Computed values

hydrogen-terminated silicon (100)-(2×1) with one hydrogen atom at each end of every dimer, band of the rock of CH3 bonded to N (mixed with the rock of CH3 bonded to C; the higher in wavenumber of 2 such; one mode per cell) at the reacting site after the step Si-H* + Hf(NEtMe)4 → Si-NEtMe* + HfH(NEtMe)3, simulation cell of 1.2 nm²
functional: rev-vdW-DF2
remark: not checked against measurements; the product may have lower forms
infrared band strength per cell for out-of-plane polarisation: 2.9 km/mol

α-cristobalite SiO2(101) with 4.9 single silanols per nm², band of the torsion of OH bonded to Si (mixed with the symmetric N-C stretch of CH3 bonded to N; the 2nd highest in wavenumber of 3 such; one mode per cell) at the reacting site after the step O-H* + SiMe2(NMe2)2 → O-SiMe(NMe2)2* + CH4, 1.6 nm² cell
functional: r²SCAN+rVV10
remark: not checked against measurements; the product may have lower forms
infrared band strength per cell for out-of-plane polarisation: 12 km/mol